Calculations on Fe9O14 (P-1, triclinic) with r2SCAN+U yield a density of 5.15 g/cm³ and an energy above competing phases of 42 meV/atom. Calculations on ZnBe2S3 (C2, monoclinic) with r2SCAN+rVV10 yield a density of 3.13 g/cm³, an energy above competing phases of 16 meV/atom and a cohesive energy of 4.25 eV/atom. With r²SCAN, we obtain for chalcopyrite CuAlSe2 (I-42d) a density of 4.77 g/cm³, an energy above competing phases of -37 meV/atom and a cohesive energy of 3.89 eV/atom. Experiment gives CuAlSe2 (I-42d) a density of 4.7 g/cm³ (chalcopyrite). With r2SCAN+rVV10, we obtain for ScNbF7 (C2/m, monoclinic) a density of 3.76 g/cm³, an energy above competing phases of 13 meV/atom and a cohesive energy of 5.62 eV/atom. With r2SCAN+U, we obtain for Ni2MoO6 (P1, triclinic) a density of 5.09 g/cm³, an energy above competing phases of 258 meV/atom and a states at Fermi level of 0.05 per eV per atom. With r²SCAN, we obtain for NiAuB (P4/nmm, tetragonal) a density of 13.03 g/cm³, an energy above competing phases of 283 meV/atom, a cohesive energy of 4.64 eV/atom and a states at Fermi level of 0.32 per eV per atom. Calculations on CaSiO2 (P2_1, monoclinic) with r²SCAN yield a density of 2.80 g/cm³, an energy above competing phases of 78 meV/atom and a cohesive energy of 5.94 eV/atom. Calculations on In2GeS5 (Fddd, orthorhombic) with r2SCAN+rVV10 yield a density of 4.24 g/cm³, an energy above competing phases of 13 meV/atom and a cohesive energy of 3.71 eV/atom. Calculations on Nd4Cu5O11 (C2/m, monoclinic) with r²SCAN yield a density of 7.02 g/cm³ and an energy above competing phases of 37 meV/atom. With r2SCAN+rVV10, we obtain for tetragonal WO3 (P4/ncc, tetragonal) a density of 7.25 g/cm³, an energy above competing phases of 8 meV/atom and a cohesive energy of 6.54 eV/atom. When WO3 (P21/c) is measured, the density is 7.16 g/cm³ and the cohesive energy is 6.3217 eV per atom (standard enthalpy of atomisation at 298 K). Calculations on BaY3InSi2 (Pm) with r²SCAN yield a density of 4.82 g/cm³, an energy above competing phases of 32 meV/atom, a cohesive energy of 4.44 eV/atom and a states at Fermi level of 0.54 per eV per atom. With r²SCAN, we obtain for Na4MoSe5 (R-3m, rhombohedral) a density of 4.24 g/cm³, an energy above competing phases of 255 meV/atom, a cohesive energy of 3.00 eV/atom and a states at Fermi level of 0.36 per eV per atom. Calculations on BaTiS3 (Pnma, orthorhombic) with r2SCAN+rVV10 yield a density of 4.15 g/cm³, an energy above competing phases of 41 meV/atom and a cohesive energy of 5.21 eV/atom. Calculations on B2 MnZn (Pm-3m, cubic) with r²SCAN yield a density of 7.07 g/cm³, an energy above competing phases of -10 meV/atom, a cohesive energy of 2.46 eV/atom and a states at Fermi level of 0.37 per eV per atom. Calculations on ZnFeIn2Ga2O7N (Cm) with r2SCAN+U yield a density of 6.31 g/cm³ and an energy above competing phases of 112 meV/atom. With r²SCAN, we obtain for CsBiBr2 (P4/mmm) a density of 5.66 g/cm³, an energy above competing phases of 311 meV/atom, a cohesive energy of 2.45 eV/atom and a states at Fermi level of 0.42 per eV per atom. With r²SCAN, we obtain for Mn2CoSi3 (P2_1, monoclinic) a density of 6.15 g/cm³, an energy above competing phases of 26 meV/atom, a cohesive energy of 4.57 eV/atom and a states at Fermi level of 0.27 per eV per atom. Calculations on Ti2RuO7 (P2_1/c, monoclinic) with r2SCAN+rVV10 yield a density of 4.78 g/cm³, an energy above competing phases of 34 meV/atom, a cohesive energy of 6.02 eV/atom and a states at Fermi level of 0.11 per eV per atom. With r²SCAN, we obtain for SrMo2O4 (P4/mmm, tetragonal) a density of 6.57 g/cm³, an energy above competing phases of 87 meV/atom, a cohesive energy of 5.78 eV/atom and a states at Fermi level of 0.43 per eV per atom. Calculations on TiGeF6 (P2_13, cubic) with r²SCAN yield a density of 2.95 g/cm³, an energy above competing phases of -9 meV/atom and a cohesive energy of 4.80 eV/atom. With r²SCAN, we obtain for ZrMnPd6 (P4/mmm) a density of 10.53 g/cm³, an energy above competing phases of 1 meV/atom, a cohesive energy of 4.81 eV/atom and a states at Fermi level of 0.61 per eV per atom. Calculations on C5H4 (P1, triclinic) with r2SCAN+rVV10 yield a density of 1.45 g/cm³ and a cohesive energy of 5.41 eV/atom. Calculations on NiB8 (P-1, triclinic) with r²SCAN yield a density of 3.49 g/cm³, an energy above competing phases of 79 meV/atom, a cohesive energy of 6.00 eV/atom and a states at Fermi level of 0.10 per eV per atom. With r2SCAN+rVV10, we obtain for La2PNSe4 (Cmme) a density of 5.66 g/cm³, an energy above competing phases of 317 meV/atom, a cohesive energy of 4.76 eV/atom and a states at Fermi level of 0.28 per eV per atom. Calculations on K3Nd2Sb3 (C2/m, monoclinic) with r2SCAN+rVV10 yield a density of 4.21 g/cm³ and an energy above competing phases of 123 meV/atom. Calculations on Ti7Mo3Te16 (Cm, monoclinic) with r²SCAN yield a density of 6.56 g/cm³, an energy above competing phases of 78 meV/atom, a cohesive energy of 3.94 eV/atom and a states at Fermi level of 0.40 per eV per atom. With r2SCAN+U, we obtain for NiIrO4 (P-421m) a density of 8.61 g/cm³, an energy above competing phases of 25 meV/atom and a states at Fermi level of 0.27 per eV per atom. With r2SCAN+rVV10, we obtain for ZnAu3GaSe4 (P2/m, monoclinic) a density of 8.16 g/cm³, an energy above competing phases of 61 meV/atom, a cohesive energy of 3.35 eV/atom and a states at Fermi level of 0.14 per eV per atom. With r²SCAN, we obtain for BP3N6 (P1, triclinic) a density of 3.14 g/cm³, an energy above competing phases of 60 meV/atom and a cohesive energy of 5.06 eV/atom. With r²SCAN, we obtain for YCoAl4 (Cmcm) a density of 4.16 g/cm³, an energy above competing phases of 29 meV/atom, a cohesive energy of 4.36 eV/atom and a states at Fermi level of 0.33 per eV per atom. With r²SCAN, we obtain for MgZnTc2O6 (R3) a density of 5.96 g/cm³, an energy above competing phases of 46 meV/atom and a cohesive energy of 5.17 eV/atom. With r²SCAN, we obtain for Na4Cu5O10 (C2/m) a density of 4.16 g/cm³, an energy above competing phases of 46 meV/atom, a cohesive energy of 3.76 eV/atom and a states at Fermi level of 0.37 per eV per atom.